Calculated properties

Sc2Co2NiCuIn2 (space group P-4m2) by r²SCAN -> elastic shear modulus 67 GPa, tensile modulus 168 GPa
Ir4CuIn4 (space group Imm2) by r²SCAN -> elastic shear modulus 45 GPa, tensile modulus 123 GPa
Al2SiO5 (space group C2/c) by r²SCAN -> elastic shear modulus 111 GPa, tensile modulus 278 GPa [experiment: Al2SiO5 (sillimanite, Pnma): shear modulus 95.1 GPa (single crystal, Voigt average from single-crystal constants, Brillouin scattering), Young's modulus 235.9 GPa]
Mn6CoIr2 (space group C2/m) by r²SCAN -> elastic shear modulus 81 GPa, tensile modulus 205 GPa
WMo2N6 (space group P-62m) by r²SCAN -> elastic shear modulus 225 GPa, tensile modulus 559 GPa
LiPbNdIrO6 (space group P21) by r²SCAN -> elastic shear modulus 44 GPa, tensile modulus 115 GPa
Ni2ScRuO6 (space group R3) by r2SCAN+U -> elastic shear modulus 87 GPa, tensile modulus 228 GPa
nickel metaborate (space group C2/c) by r2SCAN+U -> elastic shear modulus 124.9 GPa, tensile modulus 313 GPa
K2ZnSn (space group P63/mmc) by r2SCAN+rVV10 -> elastic shear modulus 12 GPa, tensile modulus 28 GPa
MnTcO3 (space group Pnma) by r²SCAN -> elastic shear modulus 82 GPa, tensile modulus 216 GPa
manganese ferrite (space group P3m1) by r2SCAN+U -> elastic shear modulus 40 GPa, tensile modulus 107 GPa
TiIrZn (space group P-3m1) by r²SCAN -> elastic shear modulus 60 GPa, tensile modulus 164 GPa
Fe3VO6 (space group Ibca) by r2SCAN+U -> elastic shear modulus 83 GPa, tensile modulus 219 GPa
ZnSnSb2 (space group R3m) by r2SCAN+rVV10 -> elastic shear modulus 24 GPa, tensile modulus 61 GPa
Ni16O15(OH)2 (space group P-1) by r2SCAN+U+rVV10 -> elastic shear modulus 92 GPa, tensile modulus 238 GPa
Co3RhPt2 (space group R32) by r²SCAN -> elastic shear modulus 102 GPa, tensile modulus 268 GPa
LaRh2Al5 (space group Immm) by r²SCAN -> elastic shear modulus 46 GPa, tensile modulus 119 GPa
Hf2CdB3 (space group R-3m) by r²SCAN -> elastic shear modulus 116 GPa, tensile modulus 282 GPa
Ti4Co8Sn3Si (space group I4/mmm) by r²SCAN -> elastic shear modulus 98 GPa, tensile modulus 249 GPa
BaYScZrO6 (space group R3) by r²SCAN -> elastic shear modulus 75 GPa, tensile modulus 193 GPa
Li2CoN (space group P-3m1) by r²SCAN -> elastic shear modulus 45 GPa, tensile modulus 112 GPa
Y3Fe4B4H2 (space group I4/mmm) by r²SCAN -> elastic shear modulus 70 GPa, tensile modulus 179 GPa
GdRuO4 (space group Pc) by r²SCAN -> elastic shear modulus 60 GPa, tensile modulus 160 GPa
BaMgZrTe4 (space group I-4) by r2SCAN+rVV10 -> elastic shear modulus 9 GPa, tensile modulus 24 GPa